First-principles data

## Mo(110)-(2×1) with 0.5 ML of O in threefold hollow sites, surface Mo atom (bonded to 2 O and 10 Mo, and to Cl of the adsorbate; 1.1 Å below the adsorbate-free surface's top heavy atom; one of 2 alike) beside intact adsorbed WCl5, coverage 0.89 per nm²
RPBE ΔSCF on r2SCAN+rVV10 geometries results
remark: its lab check passed, but had no case like this; partly dissociated, with a bond stretched by over 18%; at best metastable, as a reacted form is lower
core-level Mo 3d5/2 binding energy (from the Fermi level, calibrated to one measured line): 228.22 eV
core-level Mo 3d5/2 binding-energy shift (relative to the substrate's own line): 0.33 eV